Calculated properties

Task: estimate the r²SCAN ΔSCF on r²SCAN+rVV10 geometries result for a surface Mo atom (bonded to 10 Mo, and to C of the adsorbate; level with the adsorbate-free surface's top heavy atom; one of 2 alike) beside intact adsorbed CpH on bare Mo(110) (coverage 0.89 per nm²) (remark: its lab check passed, but had no case like this).
Answer: Mo 3d5/2 core-level binding energy relative to EF (calibrated against one experimental peak) 227.67 eV, Mo 3d5/2 core-level shift with respect to the substrate line -0.22 eV, Mo 3d5/2 initial-state shift vs. the substrate line -0.10 eV and final-state (screening) contribution to the Mo 3d5/2 binding energy shift from the substrate line -0.12 eV

Q: What does DFT-LDA give for polar orthorhombic (Pca21) ZrO2 ((011) film at +1% biaxial strain, uniform polarization reversal through the tetragonal structure) (remark: the same calculation in r2SCAN+rVV10 missed its lab check; real films switch at far lower fields)?
A: The Ec (intrinsic, max. path slope, forward) is 11.1 MV/cm and the intrinsic coercive field for backward switching, from the steepest slope of the energy path is 11.1 MV/cm.

Task: estimate the r²SCAN-D4//ωB97X-D3(BJ) result for Sc(OH)Cl₂ + H₂O → Sc(OH)₂Cl + HCl (gas-phase protonolysis) (remark: the same calculation in ωB97M-V missed its lab check on transition metals' reaction enthalpies).
Answer: reaction enthalpy ΔHr (298 K) 37.7 kJ mol⁻¹

Task: estimate the rev-vdW-DF2 result for the band of the Mo-Cl stretch of Cl bonded to Mo (one mode per cell) at the reacting site after the step MoO2Cl2 → MoO2Cl* + Cl* on uncovered (111) face of copper (lateral cell size 0.9 nm²) (remark: the product may have lower forms).
Answer: mean bond distance of the stretching bonds 2.265 Å

Q: What does r2SCAN meta-GGA give for the 28 In atoms in amorphous In-Ga-Zn oxide (In:Ga:Zn = 2:1:2) (defect-free, quenched sample 7) (remark: not checked against measurements; a learned potential made the glass)?
A: The initial-state ΔBE(In 1s), avg. of the 3 atoms bonded to 4 O vs. avg. of all In is 0.18 eV, the initial-state ΔBE(In 1s), avg. of the 9 atoms bonded to 5 O vs. avg. of all In is 0.04 eV and the initial-state ΔBE(In 1s), avg. of the 16 atoms bonded to 6 O vs. avg. of all In is -0.06 eV.

Q: What does rev-vdW-DF2//r²SCAN+rVV10 give for the etch step (*O)SiF3 + HF(g) → *OH + SiF4(g) (HF breaking the last Si-O back bond, with a neighbouring group of the surface as the proton's relay; once the site has reacted with 2 HF) on α-quartz SiO₂(10-10) surface with 7.6 vicinal Si-OH groups per nm² (periodic slab with a lateral area of 1.31 nm²) (remark: r2SCAN+rVV10 missed its lab check on barriers; a higher saddle may lie on the way; other bonds change too; the saddle covers only a later part of the step)?
A: The activation energy Ea with respect to the adsorbed reactant state is 0.68 eV and the transition state energy ETS referenced to the free reactants is 0.11 eV.

Task: estimate the PBEsol ΔSCF on r²SCAN+rVV10 geometries result for a surface Ru atom (bonded to 2 H and 9 Ru; level with the adsorbate-free surface's top heavy atom) beside intact adsorbed CF2 on Ru(0001) fully covered with fcc-site H (surface coverage 0.99 nm⁻²) (remark: its lab check passed, but had no case like this; at best metastable, as a reacted form is lower; a bond of the surface opens).
Answer: Ru 3d5/2 core-level binding energy relative to EF (calibrated against one experimental peak) 279.75 eV and Ru 3d5/2 core-level shift with respect to the substrate line -0.25 eV

Q: What does PBEsol ΔSCF on r²SCAN+rVV10 geometries give for a surface N atom (bonded to 3 Al, and to Hf of the adsorbate; 0.2 Å above the adsorbate-free surface's top heavy atom; one of 2 alike) beside reacted HfCp(NMe2)3 (split into C9H17HfN2 (on Al and N) and C2H6N (on Al)) on clean (10-10) surface of AlN (surface coverage 0.59 nm⁻²) (remark: its lab check passed, but had no case like this; other products may be lower)?
A: The N 1s binding energy (referenced to the vacuum level of the adsorbate-free surface, calibrated to one measured line) is 401.34 eV and the N 1s core-level shift with respect to the substrate line is -0.01 eV.

Q: What does RPBE give for a 2-atom Ag cluster on bare C54-TiSi2(001) (lowest form found, including any reaction with the surface) (remark: the same calculation in r2SCAN+rVV10 missed its lab check; may include a change of the surface itself; it reacts with the surface, and a lower structure may well be missing; the thin slab distorts; the surface is metastable, as it has a lower form)?
A: The Eb = [n E_adatom/slab − E_cluster/slab − (n − 1) E_slab]/n is -0.30 eV, the energy per metal atom referenced to the bulk phase of the metal is 0.30 eV and the mean adsorption energy per atom relative to free atoms (positive = exothermic) is 1.71 eV.

Task: estimate the RPBE//r²SCAN+rVV10 result for the etch step *Ga + *AsH2 + HBr(g) → *Ga-Br + AsH3(g) (HBr turning AsH2 into AsH3, with its Br going to Ga; once the site has reacted with 2 HBr) on bare In₀.₅Ga₀.₅As(110) slab (periodic slab with a lateral area of 1.46 nm²) (remark: not checked against measurements; a better way to the gas may need less; a higher saddle may lie on the way; a lower path may exist; includes a rearrangement after desorption; the alloy is an ordered stand-in).
Answer: ΔE_overall (maximum of later-state minus earlier-state energy, incl. desorption) 0.63 eV

Task: estimate the HSE06 hybrid DFT result for the vacancy–C complex (V_Ga–C_As) in GaAs (spin-polarized, total moment 1 μB at charge state -1 and 2 μB at charge state -2, not the lowest-energy structure but a metastable one at charge state -1) (remark: may be a broken-symmetry spin state; the pair isn't bound at some charges).
Answer: configuration coordinate displacement ΔQ for the -1/-2 transition 3.66 amu^½ Å and peak atomic displacement for the -1/-2 charge-state pair 0.30 Å

Task: estimate the r²SCAN+rVV10 result for a zero-bias (short-circuit) wurtzite GaN(0001) capacitor with two NiO₂-terminated LaNiO₃(001) contacts (8 cation planes thick, cubic perovskite LaNiO3 strained to fit the film, single domain, planes counted from the interface that the polarization points away from) (remark: not checked against measurements; an electrode reconstructed; an interface reacted).
Answer: mean cation Bader charge q_Bader in cation plane 1 1.74 e, mean cation Bader charge q_Bader in cation plane 2 1.62 e, mean cation Bader charge q_Bader in cation plane 3 1.62 e, mean cation Bader charge q_Bader in cation plane 4 1.62 e, mean cation Bader charge q_Bader in cation plane 5 1.62 e and mean cation Bader charge q_Bader in cation plane 6 1.62 e

Task: estimate the HSE06 hybrid DFT result for N substituting for O near the a-Al₂O₃/a-InGaZn₄O₇ interface (a-Al₂O₃ side, 0.3 Å from interface 1, local coordination 1 Al + 1 Ga + 2 Zn) (remark: one site in one model).
Answer: net spin magnetic moment in charge state +2 1 Bohr magnetons, closest-neighbor bond length of the N atom, to O, charge state +2 1.362 Å, partial charge of the nitrogen atom from intrinsic atomic orbitals, charge state +2 -0.31 e and maximum Hirshfeld spin moment on a single atom (N), charge state +2 0.64 Bohr magnetons

Q: What does rev-vdW-DF2 give for the Cl adatom on the mixed Al/Ru-terminated RuAl(110) surface (chlorine coverage of 1.3 nm⁻², most stable position)?
A: The Cl height above the topmost atoms of the clean surface is 1.90 Å, the closest chlorine–aluminum contact distance is 2.43 Å, the closest chlorine–ruthenium contact distance is 2.49 Å and the net Bader charge of Cl is -0.61 e.

Task: estimate the r²SCAN+rVV10 result for the etch step (*Si)2(*SiH)SiH + H(g) → (*Si)2SiH2 + *SiH (H• breaking the Si-Si dimer bond; doped with P; P in place of a subsurface Si, two bonds from the site) on Si(100)-2×1 with the dangling bond of every dimer atom saturated by one H (periodic slab with a lateral area of 1.18 nm²) (remark: a state is metallic, and so sensitive to the k-mesh; for very heavy doping, and the dopant's effect is uncertain by about 0.1 eV).
Answer: ZPE correction to the reaction energy (separated reactants → product) 0.17 eV

Task: estimate the CCSD(T)//ωB97X-D3(BJ) result for the gas-phase protolysis Sn(OH)Cl + H2O → Sn(OH)2 + HCl.
Answer: reaction enthalpy ΔHr (298 K) 61.4 kJ mol⁻¹

Task: estimate the ωB97M-V/SMD//B3LYP-D4 result for the wet chemical oxidation of the Al-P bond in AlP (cluster model Al(OH)₂(H₂O)-PH₂) by aqueous H₂O₂ (1 M etchant, +3 explicit H2O, multi-step oxidation) (remark: this method missed its lab check; probably too high, as this functional overestimates saddles with a long O-O bond; includes the metal's uptake of water; the metal may hold too few waters).
Answer: Gibbs energy of the fourth transition state relative to the separated reactants (P-O forms, Al-P breaks, O-O breaks and H transfer, 25 °C) 30.6 kJ/mol

Q: What does r2SCAN meta-GGA give for interstitial Ru in amorphous As₂Se₃ (EF − E_VBM = Eg/2) (remark: this method missed its lab check; a learned potential made the glass; the guest binds to a flaw of the glass in some cells)?
A: The preferred charge state is 0.00 e.

Task: estimate the r2SCAN meta-GGA result for TiAl₃ (I4/mmm, No. 139) (D022 structure, shear on the (010) plane in the [100] direction, remaining stresses relaxed to zero).
Answer: volume strain εV under 1.4% applied shear strain 0.0 %, volume strain εV under 3.5% applied shear strain 0.1 %, volume strain εV under 7% applied shear strain 0.6 %, volume strain εV under 10.5% applied shear strain 1.4 %, volume strain εV under 14% applied shear strain 2.4 % and volume strain εV under 17.5% applied shear strain 3.6 %

Task: estimate the HSE06 hybrid DFT result for the vacancy–Hf complex (V_N–Hf_Si) in beta-Si₃N₄ (3-fold Si-coordinated N site, mean distance 1.74 Å, total magnetic moment 0 μB for q = -1 and 1 μB for q = -2, metastable configuration for q = -1) (remark: such values missed their lab check).
Answer: emission bandwidth at 0 K for hole capture by a center of charge -2 0.50 eV

Task: estimate the r²SCAN-D4//ωB97X-D3(BJ) result for the gas-phase ligand-exchange reaction Al(CH₃)₂Cl + GeH₄ → AlH(CH₃)Cl + GeH₃CH₃ (remark: not checked against measurements).
Answer: activation enthalpy ΔH‡ at 298 K for the singlet pathway from isolated reactants 106.5 kJ mol⁻¹

Q: What does rev-vdW-DF2 give for AlCp adsorbed on Al-terminated Ni2Al3(10-11) (remark: this method missed its lab check on binding energies)?
A: The G_ads (harmonic), 10 Pa, 200 °C is -0.50 eV, the G_ads (harmonic), 10 Pa, 300 °C is -0.27 eV and the G_ads (harmonic), 10 Pa, 400 °C is -0.04 eV.

Task: estimate the r²SCAN+rVV10 result for a C atom (in a molecule with no bond to the surface; bonded to N and 3 C; one of 2 alike) of intact adsorbed Mo(NtBu)2(NMe2)2 on hydroxylated α-Al₂O₃(0001) (15.3 bridging OH/nm²) (surface coverage 0.73 nm⁻²).
Answer: internuclear distance of the carbon-nitrogen bond 1.44 Å, shortest C–C bond 1.53 Å, longest C–C bond length 1.54 Å and vertical distance above the highest heavy atom of the adsorbate-free surface 3.9 Å

Task: estimate the RPBE//r²SCAN+rVV10 result for the reaction C2H5* + H* → C2H6(g) (recombinative desorption) at two neighbouring top atoms (In-C2H5 and In-H) on H/InN(0001), with the reaction site excluded from the H coverage (0.75 ML H coverage, 1.30 nm² surface cell) (remark: r2SCAN+rVV10 missed its lab check on barriers; its electronic state is in doubt).
Answer: Eb,rev referenced to the adsorbed products 1.73 eV

Q: What does PBEsol on r²SCAN geometries give for vacancy-mediated migration of Bi in HfN (Fm-3m, No. 225) (replacing hafnium, with a hafnium-site vacancy as its partner) (remark: not checked against measurements)?
A: The impurity–vacancy binding energy (positive if attractive) is 0.32 eV.

Q: What does rev-vdW-DF2 give for Nb-doped Rh(110) (one substitutional dopant, site 1.2 Å below the surface)?
A: The Nb height above the topmost atoms of the clean surface is -1.10 Å, the off-center displacement of Nb is 0.10 Å, the closest niobium–rhodium contact distance is 2.60 Å, the net Bader charge of Nb is 1.38 e and the maximum host-atom displacement Δr_max is 0.05 Å.

Task: estimate the RPBE//r²SCAN+rVV10 result for the reaction Zr(NMe2)2* + 2 F* → Zr vacancy + ZrF2(NMe2)2(g) at a top Zr atom (originally bonded to 6 F; already out on the surface, 6.4 Å from its lattice site) on fluorinated monoclinic ZrO2(-111), with 18.0 F per nm² (in a rebuilt form of the surface, 1.33 nm² cell) (remark: not checked against measurements; includes a rearrangement of the surface; the surface has many rebuilt forms, and lower ones may exist; the surface is metastable, as it has a lower form).
Answer: desorption energy of the volatile etch product 0.30 eV

Task: estimate the HSE06 on r²SCAN+rVV10 geometries result for 2L InS with GaSe-type layers in antiparallel orientation and AbbA BaaB registry (stacking listed bottom to top, anions in uppercase) (remark: not checked against measurements).
Answer: theoretical bandgap energy 2.31 eV

Task: estimate the r²SCAN+rVV10 result for NaCl-type Al₀.₇₅Sc₀.₂₅N with 4.17% Zn and 4.17% Si substitution on the cation sublattice (cell and ions relaxed to zero stress, single Al₃₂Sc₁₂Si₂Zn₂N₄₈ SQS cell).
Answer: average QTAIM atomic charge of Al 2.53 e, average QTAIM atomic charge of Sc 1.89 e, average QTAIM atomic charge of Zn 1.15 e, average QTAIM atomic charge of Si 3.09 e and average QTAIM atomic charge of N -2.34 e

Q: What does rev-vdW-DF2 give for Nb-doped Pt(111) (one substitutional dopant, site 2.3 Å below the surface)?
A: The Nb height above the topmost atoms of the clean surface is -2.19 Å, the off-center displacement of Nb is 0.12 Å, the closest niobium–platinum contact distance is 2.72 Å, the net Bader charge of Nb is 1.67 e and the maximum host-atom displacement Δr_max is 0.06 Å.

Q: What does HSE06 on r²SCAN geometries give for an In atom (bonded to 5 O; to 4 O without the defect; 2.72 Å from the defect) at an O vacancy with one H 2.5 Å away (charge -1; as H on metal; the missing O was bonded to 4 In; the metals nearest to the vacant site are In at 1.9 Å, In at 2.0 Å, In at 2.5 Å, In at 2.7 Å and Ga at 3.6 Å) in amorphous InGaZnO4 of low density (5.53 g/cm³) (remark: such values missed their lab check, which had only other elements; a learned potential made the glass; metals trap two of the electrons, and in HSE06 such forms are almost never as stable as charge +1; includes a lasting rearrangement of the glass; the sign means little, as η is near 1)?
A: The ¹¹⁵In quadrupolar coupling constant C_Q is 181 MHz.

Task: estimate the r²SCAN + dilute-defect thermodynamics with r²SCAN vibrations result for a W-on-Si antisite in WSi₂ (I4/mmm, No. 139) (remark: not checked against measurements; may not be converged with the cell's size).
Answer: log10 ceq (per lattice site) at 400 °C, stoichiometric composition -34.7, log10 of the equilibrium defect concentration per lattice site at 400 °C with 0.2 at.% excess Si -53.1 and log10 of the equilibrium defect concentration per lattice site at 400 °C with 0.2 at.% excess W -2.7